First-principles data

## Sc<sub>2</sub>Al<sub>2</sub>S<sub>2</sub>F<sub>7</sub> (space group No. 139)
r2SCAN meta-GGA results
net moment: 0.00 μB/atom

## Na2MgAl10O16F2 (space group P3m1)
r2SCAN meta-GGA results
net moment: 0.00 μB/atom

## Mo<sub>3</sub>Co<sub>2</sub>AsN (space group No. 227)
r2SCAN meta-GGA results
net moment: 0.35 μB/atom

## BaCuInS3 (space group Cmcm)
r2SCAN meta-GGA results
net moment: 0.00 μB/atom

## Mg<sub>47</sub>Zn<sub>6</sub>RuN<sub>36</sub> (space group No. 174)
r2SCAN meta-GGA results
net moment: 0.00 μB/atom

## Hf<sub>4</sub>SbN<sub>4</sub>Te (space group No. 10)
r2SCAN meta-GGA results
net moment: 0.00 μB/atom

## MnInGa<sub>2</sub>O<sub>6</sub> (space group No. 2)
HSE06 hybrid DFT results
net moment: 0.00 μB/atom

## zinc-blende MgSe (space group F-43m)
HSE06 hybrid DFT results
net moment: 0.00 μB/atom

## MgCdGe<sub>2</sub>N<sub>4</sub> (space group No. 4)
HSE06+D3 results
net moment: 0.00 μB/atom

## Ti<sub>4</sub>Hg<sub>2</sub>TlC<sub>3</sub> (space group No. 160)
r2SCAN meta-GGA results
net moment: 0.00 μB/atom

## Zr<sub>5</sub>AgHg<sub>2</sub> (space group No. 139)
r2SCAN meta-GGA results
net moment: 0.00 μB/atom

## Li4MgO3 (space group R-3m)
r2SCAN meta-GGA results
net moment: 0.00 μB/atom

## 2H-WSeS (space group P63mc)
optB86b-vdW results
net moment: 0.00 μB/atom

## RuTeS (space group P21/c)
r2SCAN+rVV10 results
net moment: 0.00 μB/atom

## RbKSn<sub>2</sub> (space group No. 142)
r2SCAN+rVV10 results
net moment: 0.00 μB/atom

## GdGa<sub>18</sub>B<sub>5</sub>N<sub>24</sub> (space group No. 1)
HSEsol results
remark: the magnetic order is undecided
net moment: 0.15 μB/atom